First-principles data

| Crystal | Symmetry | System | Method | Remark | Result |
|---|---|---|---|---|---|
| monoclinic Na₂Mn(SO₄)₂(111̄) surface | C2/c | top layer Na, then O, O and SO₂, from the bulk band edges | HSE | - | ionization potential 6.59 eV |
| YVₓAl₁₋ₓO₃ (x = 0.625) | Pnma | random solid solution | r2SCAN+U | - | formation energy -3.44 eV/atom |
| Ca2P2S6 | P21/c | (010) surface, ending in half a plane of S over half a plane of S and CaP | r²SCAN | - | outer atoms move out from slab middle (S) -0.04 Å |
| BaMo3O10 | P21/c | La on Ba's site | r2SCAN with HSE06 band edges | further charges may be stable | transition level above valence band (+1/0) 3.21 eV; transition level below conduction band (+1/0) 0.55 eV |
| trigonal Sc₃Mg₂In | P3̄m1 | single palladium impurity atom | r²SCAN | it replaces In; with a chemical potential of -1.24 eV for the replaced atom | heat of solution from its element -1.52 eV |
| gallium nitride (GaN) | - | defect pair of a beryllium-for-gallium substitution and a fluorine interstitial | r²SCAN | Be_Ga–F_i(+1) can rearrange into a lower defect; Be_Ga–F_i can rearrange into a lower defect | transition level above valence band (+1/0) -0.34 eV |
| SrAl2O4 | P21 | neutral Al vacancy, site 2a at 0.2 0.32 0.32, Al-rich | r²SCAN | - | formation energy 12.44 eV |
| ferroelectric orthorhombic hafnium oxide | - | defect pair of a missing hafnium atom and a hydrogen interstitial | HSE | the host may rearrange around v_Hf–H_i(+1); the host may rearrange around v_Hf–H_i(0) | transition level above valence band (+1/0) 1.35 eV; transition level below conduction band (+1/0) 4.73 eV |
| monoclinic Ca₃Si₈P₁₄(010) surface | P2₁/c | top layer 3 P, then 3 Si, from the bulk band edges | r²SCAN | - | electron affinity 4.09 eV |
| β-tantalum oxynitride | P2₁/c | missing tantalum atom, at the defect's most favorable μ limit | r2SCAN with HSE06 band edges | - | formation energy with Fermi level at valence band top (charge +3) 4.21 eV; formation energy with Fermi level at valence band top (charge +2) 6.37 eV; formation energy with Fermi level at valence band top (charge +1) 7.00 eV; formation energy with Fermi level at valence band top (charge 0) 9.24 eV; formation energy with Fermi level at valence band top (charge -1) 11.18 eV; formation energy with Fermi level at valence band top (charge -2) 13.03 eV |
| YMoB4 | Pbam | Si on B's site, site 4h at 0.21 0.81 0.5 | HSE | - | transition level above valence band (+1/0) 0.53 eV; transition level below conduction band (+1/0) 0.00 eV |
| PbTe2 | Pa-3 | (111) surface, ending in half a plane of Pb over Te, from the bulk band edges | r2SCAN+rVV10 | - | electron affinity 3.24 eV |